formula  symmetry  system  theory  formation energy E_f [eV]
In2Ga3As3Sb2  Cm, #8  In_Ga⁰ (next to 3 As and 1 Sb), 30-atom supercell, referenced to the pure elements  PET-OMAD-S (machine-learned potential)  0.16